Simulation summary

| crystal | system | functional | remark | isotropic ²⁷Al hyperfine coupling a [MHz] | axial ²⁷Al hyperfine coupling b (A∥ = a + 2b) [MHz] |
|---|---|---|---|---|---|
| sapphire (Al2O3) | Ca_Al, charge 0, spin 1/2, about C1 symmetry, nucleus: Al with 6 O at 1.80 to 2.15 Å, 1.86 Å from the atom with the most spin | PBEsol on HSE06 geometries | the isotropic part lacks core polarization | -14.5 | 0.09 |